First-principles data

rubidium chromium manganese phosphide (Rb3CrMn2P3) (Cmme)
functional: r²SCAN+rVV10
E_form: -0.57 eV per atom

tantalum nickel germanide (Ta5Ni2Ge3) (P21/m)
functional: r2SCAN meta-GGA
E_form: -0.34 eV per atom

copper tantalum fluoride (CuTaF6) (Fm-3m)
functional: r2SCAN meta-GGA
E_form: -2.89 eV per atom

elpasolite Cs2F6KV
functional: r²SCAN+U
E_form: -3.20 eV per atom